Calculated properties

## CuHf4Si4 (11-2) (space group C2/m)
r2SCAN results
surface formation energy: 1.82 J m⁻²

## CuAlSeS (space group Cc), (20-1) surface
r2SCAN results
surface formation energy: 0.55 J m⁻²

## Ca7Mg4VO12 (space group P3m1), (20-21) surface
r2SCAN results
remark: may be polar
surface formation energy: 1.27 J m⁻²

## FeCo3Ni3 (space group P63/m), (21-31) surface
r2SCAN results
surface formation energy: 2.51 J m⁻²

## BaZnBiAs (space group I4/mmm), (112) surface
r2SCAN+rVV10 results
remark: perhaps lowered by a distortion
surface formation energy: 0.66 J m⁻²

## GaNi4Pt4 (100) (space group I4/mmm)
r2SCAN results
surface formation energy: 1.99 J m⁻²

## alpha-Hf (0001)
r2SCAN+rVV10 results
surface formation energy: 2.17 J m⁻²

## Tl3VSe2S2 (space group Fmm2), (111) surface
r2SCAN+rVV10 results
surface formation energy: 0.28 J m⁻²